Computed values

| formula | system | method | remark | result |
|---|---|---|---|---|
| hydroxylated monoclinic HfO2(001), with 7.6 bridging OH per nm², then modified (OH replaced by Br: 0.9 per nm²) | recoil ejection of HfBr from the surface, kick along the outward normal to the group HfBr as a whole, which has 6 Hf-O bonds to the surface and whose Hf lies 2.44 Å below the highest atom, 1.06 nm² cell at 0 K, one trajectory after a recoil of 17.0 eV | r²SCAN molecular dynamics | may be off, as the trajectory didn't conserve energy well | potential energy change at 149.56 fs 10.54 eV; potential energy change at 190.7 fs 11.27 eV; potential energy change at 233.14 fs 11.00 eV; potential energy change at 281.46 fs 11.66 eV |
| initially bare GaAs(110), then modified (added Cl: 1.5 per nm²) | recoil ejection of GaCl from the surface, kick along the outward normal to the group GaCl as a whole, which has 3 Ga-As bonds to the surface and whose Ga lies 1.79 Å below the highest atom, 1.35 nm² cell at 0 K, one trajectory after a recoil of 5.022 eV | r²SCAN molecular dynamics | - | potential energy change at 17.08 fs 0.51 eV; potential energy change at 36.2 fs 1.46 eV; potential energy change at 57.67 fs 2.30 eV; potential energy change at 87.1 fs 3.03 eV; potential energy change at 122.82 fs 3.66 eV; potential energy change at 185.34 fs 4.03 eV |
| reconstructed F-terminated amorphous Al₂O₃ | one impact of a neutral 25 eV Ar atom, incident along the normal, aimed at a point 0.1 Å from the middle of the widest gap between the top atoms, on a line that passes 0.39 Å from Al 1.4 Å below the top and 1.55 Å from O 0.9 Å below the top, slab at 0 K, depths below the host's highest atom, negative above it | r²SCAN molecular dynamics | one trajectory, not a mean; a learned potential made the glass | potential energy change at 55.5 fs 14.19 eV; potential energy change at 76.1 fs 14.89 eV; potential energy change at 118.1 fs 12.62 eV; potential energy change at 138.3 fs 10.20 eV; potential energy change at 158 fs 9.63 eV; potential energy change at 199.7 fs 9.54 eV |
| silicon (100) (clean p(2×2) buckled-dimer starting surface, added chlorine coverage 10.2 nm⁻²) | one impact of a neutral 35 eV Ar atom, incident along the normal, on a line that passes 1.55 Å from Cl 0.7 Å below the top and 1.81 Å from Cl 1.9 Å below the top, slab at 0 K, depths below the host's highest atom, negative above it | r²SCAN molecular dynamics | one trajectory, not a mean | potential energy change at 33.6 fs 8.54 eV; potential energy change at 36.3 fs 8.89 eV; potential energy change at 79.3 fs 12.25 eV; potential energy change at 270.3 fs 16.85 eV; potential energy change at 495.3 fs 12.72 eV; potential energy change at 648.3 fs 10.93 eV |
| initially bare Mo(110), then modified (added F: 21.5 per nm²) | recoil ejection of F from the surface, kick along the outward normal to the F atom, which has 1 F-Mo bond to the surface and is outermost, 0.84 nm² cell at 0 K, one trajectory after a recoil of 5.745 eV | r²SCAN molecular dynamics | - | potential energy change at 7.48 fs 1.78 eV; potential energy change at 17.17 fs 3.55 eV; potential energy change at 30.45 fs 4.45 eV; potential energy change at 44.56 fs 4.65 eV |
| Ru(0001) with 15.9 nm⁻² of O added to the clean surface | one impact of a neutral 25 eV Ar atom, incident along the normal, on a line that passes 0.79 Å from O 1.2 Å above the top and 0.77 Å from Ru at the top, slab at 0 K, depths below the host's highest atom, negative above it | r²SCAN molecular dynamics | one trajectory, not a mean | potential energy change at 1.2 fs -0.02 eV; potential energy change at 7.1 fs 0.09 eV; potential energy change at 13 fs 1.37 eV; potential energy change at 20.3 fs 8.06 eV; potential energy change at 31.1 fs 16.95 eV; potential energy change at 34.9 fs 17.47 eV |
| reconstructed amorphous SiO₂ surface with free OH, with 2.8 HCl/nm² added | recoil ejection of H2O from the surface, kick along the outward normal to the group H2O as a whole, which has no covalent bonds to the surface and whose O lies 0.83 Å below the highest atom, 1.45 nm² cell at 0 K, one trajectory after a recoil of 1.018 eV | r²SCAN molecular dynamics | may be off, as the trajectory didn't conserve energy well; a learned potential made the glass | potential energy change at 16.3 fs 0.11 eV; potential energy change at 32.8 fs 0.18 eV; potential energy change at 49.3 fs 0.28 eV; potential energy change at 68.8 fs 0.41 eV; potential energy change at 88.3 fs 0.51 eV; potential energy change at 109.3 fs 0.59 eV |
| clean Al(111) surface after addition of 14.5 Cl/nm² | recoil ejection of AlCl from the surface, kick along the outward normal to the group fragment of 1 Al and 1 Cl as a whole with ligands that it shared with its neighbours, which has 8 Al-Al and 1 Cl-Al bonds to the surface and whose Al lies 5.68 Å below the highest atom, 0.83 nm² cell at 0 K, one trajectory after a recoil of 11.31 eV | r²SCAN molecular dynamics | - | potential energy change at 114.27 fs 7.43 eV; potential energy change at 183.5 fs 5.84 eV; potential energy change at 231.84 fs 6.57 eV; potential energy change at 266.79 fs 6.54 eV; potential energy change at 305.74 fs 7.20 eV; potential energy change at 344.7 fs 7.30 eV |
| β-Si3N4(0001) with 6.0 Si-H and 6.0 NH per nm² | recoil ejection of SiH from the surface, kick along the outward normal to the group SiH as a whole, which has 3 Si-N bonds to the surface and whose Si lies 1.16 Å below the highest atom, 1.50 nm² cell at 0 K, one trajectory after a recoil of 19.9 eV | r²SCAN molecular dynamics | may be off, as the trajectory didn't conserve energy well | potential energy change at 4.74 fs 2.39 eV; potential energy change at 9.6 fs 6.11 eV; potential energy change at 15.49 fs 9.65 eV; potential energy change at 23.19 fs 11.84 eV; potential energy change at 34.41 fs 13.30 eV; potential energy change at 196.7 fs 14.75 eV |
| freestanding graphene | one impact of a neutral 50 eV Ar atom, incident at 55° from the normal, on a line that passes 1.92 Å from C at the top and 1.27 Å from C at the top, slab at 0 K, depths below the host's highest atom, negative above it | r²SCAN molecular dynamics | one trajectory, not a mean | potential energy change at 26.5 fs 10.46 eV; potential energy change at 27.4 fs 10.90 eV; potential energy change at 36.5 fs 13.20 eV; potential energy change at 54.1 fs 12.41 eV; potential energy change at 72.1 fs 12.33 eV; potential energy change at 84.1 fs 12.83 eV |
| bare Si0.5Ge0.5(100), with buckled dimers (p(2×2)) | one impact of a neutral 35 eV Ar atom, incident along the normal, aimed at a point 0.1 Å from the highest Si atom, on a line that passes 0.10 Å from Si 0.9 Å below the top and 1.97 Å from Ge 3.1 Å below the top, slab at 0 K, depths below the host's highest atom, negative above it | r²SCAN molecular dynamics | one trajectory, not a mean | potential energy change at 288.4 fs 19.66 eV |
| bare a-InGaZnO₄ surface | one impact of a neutral 25 eV H atom, incident along the normal, aimed at a point 0.1 Å from the highest In atom, on a line that passes 1.69 Å from O at the top and 0.10 Å from In 1.2 Å below the top, slab at 0 K, depths below the host's highest atom, negative above it | r²SCAN molecular dynamics | the pseudopotentials make the closest collision's repulsion too high; one trajectory, not a mean; a learned potential made the glass | potential energy change at 5.4 fs 3.57 eV; potential energy change at 6.4 fs 0.03 eV; potential energy change at 7.3 fs -0.09 eV; potential energy change at 8.2 fs -0.03 eV; potential energy change at 49.1 fs 0.44 eV |